Calculated properties

compound, theory, remark, result
NaB(OH)₄ homobilayer, r2SCAN+rVV10, this method failed a lab check: normal stiffness, layer-breathing force constant per unit area (K_z) 122.4 GPa/nm
ZnAl₂S₄ homobilayer, r2SCAN+rVV10, -, layer-breathing force constant per unit area (K_z) 47.3 GPa/nm; k_s 12.1 GPa/nm; interlayer gap between outermost atomic planes 3.133 Å